First-principles data

K2NNaO3 in I4cm, tetragonal
functional: r2SCAN
mean Bader basin volume (K): 20.1 Å³
mean Bader basin volume (Na): 10.8 Å³
mean Bader basin volume (N): 13.0 Å³
mean Bader basin volume (O): 19.1 Å³

Au6GaZn12 in R-3, rhombohedral
functional: r2SCAN
mean Bader charge (Au): -0.82 e
mean Bader charge (Zn): 0.37 e
mean Bader charge (Ga): 0.54 e

Ba2Cs3NpSe6 in C2/m, monoclinic
functional: r²SCAN+rVV10
sizes of spin moments (with spin-orbit coupling, Np): 2.42 μB

TiZnGa2 in P4/mmm
functional: r2SCAN
unscreened plasma energy of free electrons: 5.33 eV
least unscreened plasma energy over polarisations: 5.22 eV
lowest plasmon: 15.28 eV
sunlight absorbed by an opaque piece: 47 %
daylight through a 10 nm film: 17 %
width of hyperbolic range: 0.00 eV

InLiO8Se2 in C2/m, monoclinic
functional: r2SCAN
volume: 13 Å³ per atom

C18H46Cl2N2O2Si2 in P-1
functional: r²SCAN+rVV10
energy above hull: 122 meV/atom
cohesive energy: 4.11 eV/atom
density: 1.20 g/cm³

lithium ytterbium oxide in I41/amd, tetragonal
functional: r2SCAN
sizes of spin moments (with spin-orbit coupling, Yb): 0.86 μB
net spin moment (with spin-orbit coupling): 0.91 μB per formula unit

Ga3Mg4Ni2 in C2/m, monoclinic
functional: r2SCAN
elastic constant (C46): -18.7 GPa

Li4O4Pu in C2/m, monoclinic
functional: HSE06
theoretical band gap: 3.5 eV

Cs3F7Ge in P4/mbm, tetragonal
functional: r2SCAN
electron effective mass: 0.57 electron masses

Au2Y3 in P4/mbm, tetragonal
functional: r2SCAN
mean Bader charge (Y): 1.42 e
mean Bader charge (Au): -2.13 e

Hf4N8Zr3 in C2/m, monoclinic
functional: r2SCAN
theoretical band gap: 0.0 eV